| formula | case | functional | remark | result |
|---|---|---|---|---|
| α-cristobalite SiO2(101) with 4.9 Si-CH3 per nm² | etch step (*O)3Si(CH3) + H2O(g) → (*O)2Si(CH3)(OH) + *OH (H2O breaking the Si-O back bond), computational cell spanning 1.63 nm² in the surface plane | r2SCAN+rVV10 | charges from the smooth valence density | net charge of the gas-derived atoms at the transition state from Bader analysis -0.09 e; q_Bader summed over the atoms from the gas (adsorbed product state) -0.12 e |
| (0001) surface of β-Si₃N₄ terminated by OH (6.0 nm⁻²) and NH (6.0 nm⁻²) | etch step (*N)2(*NH)SiF + HCl(g) → (*N)(*NH)SiClF + *NH (HCl breaking the Si-N back bond (to *N)), computational cell spanning 1.50 nm² in the surface plane | r2SCAN+rVV10 | the surface is metastable, as it has a lower form; charges from the smooth valence density | q_Bader summed over the atoms from the gas (adsorbed product state) -0.23 e |